Calculated properties

CsBeSbF₆ in No. 4
functional: r2SCAN
volume: 18.5 Å³ per atom

BaHg₃S₄ (barium mercury sulfide) in No. 23
functional: HSEsol
volume: 26.0 Å³ per atom

intermetallic Ca₂Au₆Zn₁₁ in No. 166
functional: r2SCAN
volume: 16.9 Å³ per atom

Li₃FeSe₂I₂ in No. 26
functional: r²SCAN+rVV10
volume: 26.6 Å³ per atom

K3YIr2O9 in P63/mmc
functional: HSE06
volume: 14.7 Å³ per atom

Mn₂TiTaO₆ (manganese titanium tantalum oxide) in No. 146
functional: r2SCAN
volume: 11.2 Å³ per atom

Pt₅InAs (platinum indium arsenide) in No. 123
functional: PBE
volume: 17.1 Å³ per atom

Ba₂PbBi₃Sb₂ (barium lead bismuth antimonide) in No. 65
functional: optB86b-vdW
volume: 32.3 Å³ per atom